Simulation summary

Task: estimate the r2SCAN result for SrZn2 [P6/mmm].
Answer: shear modulus of elasticity 16 GPa and Young's modulus of elasticity 41 GPa